First-principles data

Compound & Case & Method & Remark & Final-minus-initial energy of the passivation reaction, exchanging atoms with molecular F2, at EF = Ev + Eg/2 of GaN [eV] & HF-based passivation reaction energy with 1/2 H2 by-product (negative if exothermic), Fermi energy at mid-gap of GaN [eV] \\
\hline
an N dangling bond (backed by three Ga) with added F near the interface of Si3N4 on the polar faces of GaN & 1.0 Å into the GaN from interface 2, the N face, (000-1), of GaN against Si3N4 & HSE06 & one site in one model; the site was built around H, so may be tight; a lower structure may be missing; the passivant doesn't stay bonded at the defect; the defect moves or rebonds away from this site; its depth differs with its charge; not checked against measurements & -1.62 & 1.28 \\